{"formula": "Sr2Cu2SiGe", "sg": "P-6m2, no. 187", "xc": "HISS", "lowest optical phonon at the zone centre (negative if imaginary) [cm⁻¹]": 74.80}
{"formula": "Rb2I2Br3Cl", "sg": "R3m, no. 160", "xc": "PET-MAD-S 1.6 (machine-learned potential)", "transverse speed of sound in a polycrystal [km/s]": 1.017, "elastic Debye temperature [K]": 101.9}
{"formula": "Ba2YSbO6", "sg": "R-3, no. 148", "xc": "PBEsol", "volume [Å³/atom]": 14.8}
{"formula": "Sr4SnS5", "sg": "R-3m, no. 166", "xc": "HSE06", "lowest optical phonon at the zone centre (negative if imaginary) [cm⁻¹]": 14.93}
{"formula": "BaSe2Te", "sg": "Cc, no. 9", "xc": "r²SCAN", "remark": "doubtful: it relaxed to a cell whose proportions differ from the given one's by over 8%", "mean electron effective mass [m_e]": 0.57}
{"formula": "PtAlGe", "sg": "F-43m, no. 216", "xc": "PBEsol", "remark": "without LO-TO splitting", "highest zone-center phonon frequency [cm-1]": 258}
{"formula": "SiGe", "sg": "R-3m", "case": "+3% biaxial strain in the (11-20) plane", "xc": "GFN1-xTB (tight binding)", "energy relative to the unstrained cell [meV/atom]": 18.76, "mean in-plane stress, positive in tension [GPa]": 4.147}
{"formula": "Rb2NaLiTe2", "sg": "P-4m2, no. 115", "xc": "r²SCAN", "volume [Å³/atom]": 35.3}